Calculated properties

crystal	system	theory	remark	Co 2p3/2 relative binding energy (substrate line set to zero) [eV]
adsorbate-free Co (0001) facet	surface Co atom (bonded to 9 Co, and to Ru of the adsorbate; 0.1 Å above the adsorbate-free surface's top heavy atom; one of 2 alike) beside intact adsorbed (benzene)(1,3-cyclohexadiene)ruthenium, surface concentration Γ = 1.19 nm⁻²	RPBE ΔSCF on r2SCAN+rVV10 geometries	its lab check passed, but had no case like this; partly dissociated, with a bond stretched by over 18%; about the mean of a spin-split line	-0.14